Q: What does r²SCAN+rVV10 give for cubic ordered GaSb₀.₈₇₅As₀.₁₂₅ [F4̄3m]?
A: The magnetization M is 0.00 μB/atom.

Q: What does HSE06 with spin-orbit coupling where it matters, at 300 K give for tetragonal Ca₂YW₂O₁₂As [I4₁/a]?
A: The n-type DOS effective mass md* at the HSE06 level is 2.09 m_0.

Task: estimate the r²SCAN+rVV10 result for Ga2TeSe2 [Cc].
Answer: compression modulus 38 GPa

Task: estimate the r²SCAN result for Heusler AlMnRh₂.
Answer: ρ_calc 8.79 g/cc, energy above the lowest-energy combination of other phases -13 meV/atom, E_coh per atom 5.27 eV/atom and density of states at the Fermi energy 0.47 per eV per atom

Task: estimate the RPBE result for the hexagonal AlV₂N (101̄0) surface [P6₃/mmc] (remark: on (10−10), next to V).
Answer: DFT-RPBE H₂O dissociation barrier starting from the gas-phase molecule 0.39 eV, activation barrier Ea for H₂O(ads) dissociation calculated with the RPBE functional 0.69 eV and RPBE transition-state energy for H₂O dissociation 0.386 eV

Q: What does r²SCAN give for hexagonal Fe₃Hf [P6₃/mmc]?
A: The average volume per atom is 14.0 A^3/atom.

Q: What does r²SCAN give for cubic HfMg₆S₈ [Fm3̄m]?
A: The ΔEf is -1.69 eV/atom.

Q: What does r²SCAN give for the orthorhombic perovskite NaSbO₃ (101) surface (remark: may be polar)?
A: The surface energy is 1.56 J/m².

Q: What does HSE06 give for orthorhombic TaCrO₄ [Cmmm]?
A: The magnetization M is 0.00 μB/atom.

Q: What does r²SCAN+DMFT on the frontier bands at 600 K, paramagnetic give for hexagonal VS [P6₃/mmc] (bands: r2scan, kelvin: 600)?
A: The screened local moment along a single axis in paramagnetic frontier-band DMFT is 2.8 μB.

Task: estimate the r²SCAN+D4 result for 1T-TiTe₂ [P3̄m1].
Answer: area-normalized exfoliation energy 17.9 meV/Å²

Task: estimate the r²SCAN+rVV10 result for hexagonal Bi₂CoHf₆ [P6̄2m].
Answer: ρ_calc 13.61 g/cc, energy above the lowest-energy combination of other phases -30 meV/atom, E_coh per atom 5.87 eV/atom and density of states at the Fermi energy 0.54 per eV per atom